Calculated properties

| crystal | system | functional | remark | final-state energy on the reaction path, measured from the unreacted neutral dangling bond and isolated HCl [eV] |
|---|---|---|---|---|
| Ga DB (As_2O back-bonded) near Al2O3/In0.5Ga0.5As(001) with cation termination | 0.5 Å into the In0.5Ga0.5As from interface 1, the upper cation-terminated (001) face of In0.5Ga0.5As against Al2O3, total charge 0, reaction: among the atoms of Ga• + HCl, a step that breaks As-In, In-O, O-Al and Cl-H and forms In-O, In-Cl, Ga-H and Al-O | r2SCAN | one path at one site in one model; an end point may not be fully relaxed; not checked against measurements | -0.49 |
| Ga DB backed by three N atoms near the interface of SiO2 with the polar faces of GaN | 0.7 Å into the GaN from interface 1, the Ga face, (0001), of GaN against SiO2, total charge 0, reaction: Ga• + HCl → Ga-Cl + H | r2SCAN | one path at one site in one model; the released atom ends up bonded, not free; an end point may not be fully relaxed; not checked against measurements | 0.98 |
| Si₂Ge-back-bonded Ge dangling bond near the interface of SiO2 with strain-free Si0.5Ge0.5(001) | 0.9 Å into the Si0.5Ge0.5 from interface 1, total charge 0, reaction: Ge• + HCl → Ge-Cl + H | LC-ωPBE | one path at one site in one model; the released atom ends up bonded, not free; an end point may not be fully relaxed; the path dips below its end; the products have a lower arrangement; not checked against measurements | 0.75 |